Computed values

PBEsol predicts that MgAgGaTe₃ (Cm) (remark: doubtful: the gap is so narrow that the bands may be inverted) has an average electron effective mass of 0.07 m0.
PBEsol predicts that SrGeH₆ (Fm3̄m) has an average electron effective mass of 0.37 m0.
WC gives Cs₄Cu₂PBi (Amm2) an average electron effective mass of 0.25 m0.
PBEsol predicts that Ca2GaTaO6 (I4/m) (remark: doubtful) has an average electron effective mass of 0.82 m0.
r2SCAN+D3(BJ) gives C2H8MgN2O4S2 (P21/c) (at 8 GPa) an average electron effective mass of 1.13 m0.
r2SCAN+D3(BJ) predicts that C₂₄H₁₆N₂ (P2₁/c) (remark: doubtful) has an average electron effective mass of 3.85 m0.
r2SCAN predicts that Ag₄In₄S₆TeSe (P1) has an average electron effective mass of 0.11 m0.
OFR2 gives Ba₂CaSe₃ (P3̄m1) an average electron effective mass of 0.41 m0.
r2SCAN predicts that RaBi2O6 (P-31m) has an average electron effective mass of 0.41 m0.
mTASK gives Cd₅Mg₂Te₇ (R3m) (-2.4% [0001] uniaxial strain) an average electron effective mass of 0.17 m0.
HSE06 predicts that BScN2 (P-3m1) has an average electron effective mass of 0.94 m0.
GLLB-SC gives CdSnZn₂Te₄ (I4̄) an average electron effective mass of 0.25 m0.
PBEsol gives Bi2O3 (P63mc) an average electron effective mass of 0.41 m0.
HSE06 predicts that NaAlSe2 (I-42d) (+0.8% uniaxial strain along [110]) has an average electron effective mass of 0.23 m0.
HSE06 gives Cs₂Rb₂AgAuP₂ (C2) (sheared by +3.6% between the [010] and [100] axes) an average electron effective mass of 0.46 m0.
r2SCAN+D3(BJ) gives C4H5N3S (P-1) an average electron effective mass of 1.91 m0.